DFT results

* Cu₂BiSbS₂F₄ (Amm2): rSCAN computed smallest direct gap 2.236 eV
* Re3S5Se (P3m1): rev-vdW-DF2 (remark: doubtful: it relaxed to a cell whose proportions differ from the given one's by over 8%) energy of formation -0.34 eV/atom
* GaB₂NAs₂ (P3m1): SevenNet-0 (machine-learned potential) shear modulus (Hill average) 41.03 GPa, Young's modulus (Hill average) 109.0 GPa, elastic constant C11 176.7 GPa, elastic constant C12 78.97 GPa, elastic constant C13 68.43 GPa, elastic constant C33 166.0 GPa
* VTaSi (I4/mmm): r2SCAN density 9.233 g/cm³, mean distance to the nearest neighbour 2.507 Å, lattice constant a 3.722 Å, lattice constant c 13.50 Å, mean distance from the V site to its 5 nearest neighbours 2.613 Å
* AuGaSe₂ (P4̄m2): HSE06 (remark: doubtful: it includes the strain energy of another functional's geometry) energy of formation -0.39 eV/atom
* SnBi4S7 (Cm), -3% uniaxial strain along [100]: r2SCAN hole mass (harmonic mean over directions) 0.359 m_e, energy relative to the unstrained cell 2.667 meV/atom, uniaxial stress, positive in tension -1.045 GPa
* Au2Co2TeO6 (C2/m): MACE-MPA-0 (machine-learned potential) volume 14.8 Å³/atom
* BaAu₂ (P6/mmm): PET-OMAD-S (machine-learned potential) bulk modulus 50 GPa
* Ca₄Ag₃Ge (R3̄m), +0.8% uniaxial strain parallel to [112̄0]: PBEsol density of states within about 0.2 eV of the Fermi level 0.427 states/eV per atom, energy relative to the unstrained cell 0.289 meV/atom, uniaxial stress, positive in tension 0.539 GPa
* ZrCdMg₂ (P4/mmm): PET-MAD-S 1.6 (machine-learned potential) energy of formation -0.07 eV/atom
* CuTiO3 (P-1): HSE06 computed band gap 3.40 eV
* TiSi2-type RuAl₂: r2SCAN+SOC volume 13.7 Å³/atom
* Sc₃Mn₂Ag (P4/mmm): PET-OMat-S (machine-learned potential) volume 18.1 Å³/atom
* Ca₄Zn₂N₂BiSb (P4/mmm), applied [001]–[110] shear of +4.5%: HSE06 computed band gap 0.00 eV
* V₃Fe₄Ga (Pmmm): PBEsol+DMFT computed band gap 0.00 eV
* carbon disulfide (P6₃/mmc): rev-vdW-DF2 volume 13.6 Å³/atom
* NbRuCoAl (Pmmm): LDA bulk modulus 235 GPa
* Y₅NiTe₄ (I4/m): WC density of states within about 0.2 eV of the Fermi level 0.745 states/eV per atom
* MnPtNiGa (F4̄3m): LDA computed band gap 0.00 eV
* WTi₂S₄Se₂ (P6̄m2): rev-vdW-DF2 volume 19.9 Å³/atom
* TaAuGa₂ (P4/mmm): HSE06 computed band gap 0.00 eV
* InFeIr₂ (Pm3̄m): PBEsol net moment 1.05 μB/atom
* HfZrSbAs (P6̄m2): MS2 density of states within about 0.4 eV of the Fermi level 0.289 states/eV per atom
* Fe₃As₂O₈ (P1̄): HISS largest spin moment on one atom 3.558 μB
* La3Al15Ti5O37 (Cc): HSE06 computed smallest direct gap 3.203 eV
* ZrZnPbAl (Pmmm): GAM density of states within about 0.2 eV of the Fermi level 0.456 states/eV per atom
* La₄NbAs₂Te (P2/m): r2SCAN density of states within about 0.2 eV of the Fermi level 0.939 states/eV per atom, shear modulus (Hill average) 25.78 GPa, Young's modulus (Hill average) 67.16 GPa, Poisson's ratio (Hill average) 0.303, longitudinal speed of sound in a polycrystal 3.828 km/s, transverse speed of sound in a polycrystal 2.036 km/s
* TaFeCo4 (F-43m), on the lattice of HfFeCo4: HSE06 computed band gap 0.00 eV
* Ba₂InAl (R3m): PET-OMat-S (machine-learned potential) bulk modulus 8 GPa
* CuIn₂BiSe₂ (I4̄m2): MACE-MPA-0 (machine-learned potential) lowest optical phonon at the zone centre (negative if imaginary) 33.30 cm⁻¹
* IrCuAl₂ (Cmme), -0.8% uniaxial strain parallel to [010]: r2SCAN+D3(BJ) volume 13.0 Å³/atom
* CsBiCl₆ (R3̄m): r2SCAN computed band gap 0.76 eV